DFT results

Sc2Pd3Sn2 in R3m, #160 by hybrid DFT (HSE06) -> volume 19.2 Å³ per atom
GaSb by DFT-PBEsol -> volume 28.5 Å³ per atom
Mg2Cd2Hg2TeS5 in C2, +1.5% uniaxial strain along [010] by MACE-MPA-0 (machine-learned potential) -> volume 27.4 Å³ per atom
VRuPtAu in Pmmm, #47, +3% biaxial strain in the (100) plane by SOGGA -> volume 14.7 Å³ per atom
YInF6 in Fm-3m by SevenNet-0 (machine-learned potential) -> volume 19.7 Å³ per atom
Fe6Ir2RhAu3 in C2/m, #12 by PET-OMat-S (machine-learned potential) -> volume 14.2 Å³ per atom
Zr2TiNbN4 in P3m1 by DFT-PBEsol -> volume 10.8 Å³ per atom
AlB2P2As in I-4m2, #119, -1.5% biaxial strain in the (100) plane by PET-OMat-S (machine-learned potential) -> volume 15.0 Å³ per atom